First-principles data

monoclinic AlTe2 (C2/m); r2SCAN+rVV10; net magnetic moment μ: 0.00 μB/atom
YRh5 (P6/mmm); r2SCAN+rVV10; net magnetic moment μ: 0.00 μB/atom
LiNbO3-type SnZnO3 (R3c); r²SCAN; net magnetic moment μ: 0.00 μB/atom
tetragonal K4CsF5 (I4/m); r²SCAN; net magnetic moment μ: 0.00 μB/atom
orthorhombic Ag3Sb (Pmmn); r²SCAN; net magnetic moment μ: 0.00 μB/atom
Na2ZrAs2 (P-3m1); r²SCAN; net magnetic moment μ: 0.00 μB/atom
monoclinic AgLaC (C2/m); r2SCAN+rVV10; net magnetic moment μ: 0.00 μB/atom
cubic YLiK2H6 (Fm-3m); r²SCAN; net magnetic moment μ: 0.00 μB/atom
hexagonal Al2Pt3Th (P6/mmm); r2SCAN+rVV10; net magnetic moment μ: 0.00 μB/atom
hexagonal AlGa3Sr2 (P-6m2); r²SCAN; net magnetic moment μ: 0.00 μB/atom
rhombohedral Os2Re2Mo3C4 (R3m); r²SCAN; net magnetic moment μ: 0.00 μB/atom
monoclinic CaHPO4 (Cc); r²SCAN; net magnetic moment μ: 0.00 μB/atom
Ba2Y2Pd3Au (Pmm2); r²SCAN; net magnetic moment μ: 0.00 μB/atom
tetragonal ReLiO2F4 (P-421m); HSE06+D3; net magnetic moment μ: 0.00 μB/atom
tetragonal Mo2N (I41/amd); r²SCAN; net magnetic moment μ: 0.00 μB/atom
monoclinic MoO2Cl2 (Cc); r2SCAN+D4; net magnetic moment μ: 0.00 μB/atom